First-principles data

formula  case  functional  d(Ir–F) at the transition state for the bond being cleaved [Å]  magnitude of the TS imaginary frequency with the slab atoms held fixed [cm-1]  net Bader charge of the adsorbate at the transition state [e]  zero-point energy correction to the forward activation energy [eV]
IrF6* → IrF5* + F* on Ir(211) precovered with 5.5 H/nm²  lateral cell area: 1.09 nm²  rev-vdW-DF2  2.41  93  -1.38  -0.01